DFT results

## amorphous gallium-zinc oxide (2:1 Ga:Zn), Ga atom (bonded to 4 O; 3.51 Å from the defect) at interstitial H (charge -1; as a hydroxyl; nearest metals Ga at 2.4 Å, Zn at 2.7 Å, Ga at 2.8 Å, Ga at 3.0 Å and Ga at 3.0 Å)
DFT-r2SCAN results
remark: such values missed their lab check; a learned potential made the glass; metals trap two of the electrons
⁷¹Ga QCC (C_Q): 15.9 MHz
EFG asymmetry parameter η: 0.23

## amorphous oxide with a metal composition of In:Ga:Zn = 1:4:1, Ga atom (bonded to 4 O; 3.56 Å from the defect) at an O vacancy holding one H (charge -1; as H on metal; the missing O was bonded to 3 Ga; nearest metals Ga at 1.7 Å, Ga at 1.7 Å, Ga at 1.7 Å, Ga at 3.5 Å and Ga at 3.7 Å)
DFT-r2SCAN results
remark: such values missed their lab check; a learned potential made the glass; metals trap two of the electrons, and in HSE06 such forms are almost never as stable as charge +1
⁷¹Ga QCC (C_Q): -16.4 MHz
EFG asymmetry parameter η: 0.56

## amorphous gallium-zinc oxide (1:1 Ga:Zn), Ga atom (bonded to 5 O; 3.38 Å from the defect) at an O vacancy holding two H (charge 0; as two H on metals; the missing O was bonded to 2 Ga and 1 Zn; nearest metals Ga at 1.7 Å, Ga at 2.0 Å, Zn at 2.4 Å, Zn at 3.0 Å and Zn at 3.3 Å)
HSE06 on r²SCAN geometries results
remark: such values missed their lab check; a learned potential made the glass
⁷¹Ga QCC (C_Q): -19.9 MHz

## amorphous gallium-zinc oxide (5:1 Ga:Zn), Ga atom (bonded to 4 O; to 5 O without the defect; 2.27 Å from the defect) at an O vacancy holding one H (charge +1; as H on metal; the missing O was bonded to 3 Ga; nearest metals Ga at 1.9 Å, Ga at 2.0 Å, Ga at 2.3 Å, Ga at 3.4 Å and Ga at 3.4 Å)
DFT-r2SCAN results
remark: such values missed their lab check; a learned potential made the glass; the sign means little, as η is near 1
⁷¹Ga QCC (C_Q): -13.9 MHz
EFG asymmetry parameter η: 0.94

## amorphous In-Ga oxide (In:Ga = 1:5), Ga atom (bonded to 4 O at 1.84 to 1.89 Å) (the highest in coupling of 3 such), defect-free, quenched sample 3
LAK on r²SCAN geometries results
remark: such values missed their lab check; a learned potential made the glass
⁷¹Ga QCC (C_Q): 12.7 MHz

## amorphous oxide with a metal composition of In:Ga:Zn = 2:3:1, Ga atom (bonded to 5 O at 1.83 to 2.22 Å), defect-free, quenched sample 3
LAK on r²SCAN geometries results
remark: such values missed their lab check; a learned potential made the glass
⁷¹Ga QCC (C_Q): -18.7 MHz

## amorphous indium-gallium oxide (1:2 In:Ga), Ga atom (bonded to 4 O; to 5 O without the defect; 3.17 Å from the defect) at an O vacancy holding one H (charge -1; as H on metal; the missing O was bonded to 2 In and 1 Ga; nearest metals Ga at 1.6 Å, In at 2.4 Å, In at 2.5 Å, Ga at 3.2 Å and Ga at 3.4 Å)
HSE06 on r²SCAN geometries results
remark: such values missed their lab check; a learned potential made the glass; metals trap two of the electrons, and in HSE06 such forms are almost never as stable as charge +1; includes a lasting rearrangement of the glass
⁷¹Ga QCC (C_Q): -30.9 MHz

## amorphous Ga-Zn oxide (Ga:Zn = 1:2), Ga atom (bonded to 4 O; 3.46 Å from the defect) at an O vacancy (charge 0; the missing O was bonded to 2 Ga and 2 Zn; nearest metals Ga at 1.5 Å, Zn at 1.5 Å, Ga at 1.9 Å, Zn at 2.9 Å and Ga at 3.5 Å)
LAK on r²SCAN geometries results
remark: such values missed their lab check; a learned potential made the glass
⁷¹Ga QCC (C_Q): 13.5 MHz

## amorphous Ga2O3, Ga atom (bonded to 4 O; 2.79 Å from the defect) at an O vacancy with one H 2.6 Å away (charge -1; as H on metal; the missing O was bonded to 4 Ga; the metals nearest to the vacant site are Ga at 1.5 Å, Ga at 1.8 Å, Ga at 2.3 Å, Ga at 2.3 Å and Ga at 3.3 Å)
LAK on r²SCAN geometries results
remark: such values missed their lab check; a learned potential made the glass; metals trap two of the electrons
⁷¹Ga QCC (C_Q): -24.1 MHz

## amorphous indium-gallium oxide (1:1 In:Ga), Ga atom (bonded to 4 O; 3.83 Å from the defect) at interstitial H (charge +1; as a hydroxyl; nearest metals In at 2.4 Å, Ga at 2.4 Å, Ga at 2.5 Å, In at 2.6 Å and In at 3.8 Å)
LAK on r²SCAN geometries results
remark: such values missed their lab check; a learned potential made the glass
⁷¹Ga QCC (C_Q): 16.7 MHz

## amorphous oxide with a metal composition of In:Ga:Zn = 3:2:1, Ga atom (bonded to 4 O; 3.76 Å from the defect) at an O vacancy holding one H (charge -1; as H on metal; the missing O was bonded to 2 In and 2 Ga; nearest metals Ga at 1.6 Å, In at 2.1 Å, Ga at 2.2 Å, In at 2.8 Å and Zn at 3.4 Å)
LAK on r²SCAN geometries results
remark: such values missed their lab check; a learned potential made the glass; it may ionize in a larger cell; metals trap two of the electrons, and in HSE06 such forms are almost never as stable as charge +1
⁷¹Ga QCC (C_Q): 16.4 MHz

## underdense amorphous InGaZnO₄ of density 5.24 g/cm³, Ga atom (bonded to 4 O; 3.41 Å from the defect) at an O vacancy with one H 2.6 Å away (charge -1; as H on metal; the missing O was bonded to 2 In and 2 Zn; the metals nearest to the vacant site are In at 1.6 Å, In at 2.0 Å, Zn at 2.2 Å, Zn at 2.3 Å and Ga at 3.4 Å)
HSE06 on r²SCAN geometries results
remark: such values missed their lab check; a learned potential made the glass; metals trap two of the electrons, and in HSE06 such forms are almost never as stable as charge +1
⁷¹Ga QCC (C_Q): 24.2 MHz

## amorphous oxide with a metal composition of In:Ga:Zn = 1:3:6, Ga atom (bonded to 4 O; 2.59 Å from the defect) at interstitial H (charge +1; as a hydroxyl; nearest metals Zn at 2.4 Å, Zn at 2.4 Å, Zn at 2.5 Å, Ga at 2.6 Å and Zn at 2.6 Å)
DFT-r2SCAN results
remark: such values missed their lab check; a learned potential made the glass; the sign means little, as η is near 1
⁷¹Ga QCC (C_Q): 10.6 MHz
EFG asymmetry parameter η: 0.96